## trigonal GeBi$_2$Ga$_2$Te$_7$ in P-3m1, #164
r2SCAN meta-GGA results
remark: doubtful: it includes the strain energy of another functional's geometry
ΔH$_f$: -0.16 eV/atom

## tetragonal BaCaTi$_2$O$_6$ in I-42m, #121
GGA-PBEsol results
ΔH$_f$: -3.21 eV/atom

## monoclinic MnSbSe$_2$I in C2/m, #12, spin-unpolarized
DFT-LDA results
energy difference ΔE with respect to the ferromagnetically initialised state: 822.9 meV per Mn atom

## Lu2GaScO6 in P-6m2, +3% uniaxial strain along [1-100]
PET-MAD-S 1.6 (machine-learned potential) results
energy difference ΔE with respect to the unstrained lattice: 6.267 meV per atom
uniaxial normal stress (compression negative): 5.374 GPa

## cubic Cs$_2$TeI$_6$ (cesium tellurium iodide) in Fm-3m, #225, uniaxial strain ∥ [111]: +1%
MACE-MPA-0+D3(BJ) (machine-learned potential) results
energy difference ΔE with respect to the unstrained lattice: 0.284 meV per atom
uniaxial normal stress (compression negative): 0.196 GPa

## tetragonal HfNbCN in P4/mmm, #123
GGA-PBEsol results
wavenumber of the lowest-lying optical phonon at the Brillouin zone centre (negative if imaginary): 181.3 cm⁻¹

## TiSi3O8 in Cmmm, on the lattice of SnSi3O8
GGA-PBEsol results
avg. NN distance r$_{NN}$: 1.819 Å
mean bond length between the Ti site and its 6 nearest neighbours: 1.951 Å

## hexagonal NaZnCO$_3$F in P-6m2, #187, under 6 GPa pressure
vdW-DF-cx results
electron effective mass m*: 0.43 mₑ

## orthorhombic ZrTiNbN$_3$ in Imm2, #44
MACE-MPA-0 (machine-learned potential) results
ΔH$_f$: -1.47 eV/atom

## trigonal GaB$_2$PAs$_2$ in P3m1, #156
r2SCAN meta-GGA results
near-Fermi-level density of states (DOS, window half-width ≈ 0.2 eV): 0.088 states/eV per atom

## GaAl3N4 in P1, Cm order with 42% unlike pairs
GGA-PBEsol results
energy relative to the Pm ordering: 0.391 meV per atom

## HfZrO4 in Pc, -1% biaxial strain in the (001) plane
GGA-PBEsol results
hole effective mass (harmonic mean over directions): 2.029 mₑ
energy difference ΔE with respect to the unstrained lattice: 3.559 meV per atom
average in-plane stress (tensile positive): -4.864 GPa

## LiScCo4Se8 in F-43m
PET-OMat-S (machine-learned potential) results
remark: without LO-TO splitting
ω$_{max}$(Γ): 282 cm⁻¹

## tetragonal CdO (cadmium oxide) in P4/nmm, #129
PBE+D3(BJ) results
remark: doubtful
avg. NN distance r$_{NN}$: 2.259 Å
mean bond length between the Cd site and its 4 nearest neighbours: 2.259 Å

## trigonal ordered Sc$_{0.5}$Al$_{0.5}$N in P3m1, #156, under 20 GPa pressure
GGA-PBE results
calculated direct gap E$_g$,dir: 2.254 eV

## hexagonal ReSnS$_2$Te$_2$ in P-6m2, #187
rev-vdW-DF2 results
D$_{calc}$: 7.288 g cm⁻³
avg. NN distance r$_{NN}$: 2.685 Å
a: 3.636 Å
unit cell dimension c: 12.42 Å
mean bond length between the Re site and its 6 nearest neighbours: 2.707 Å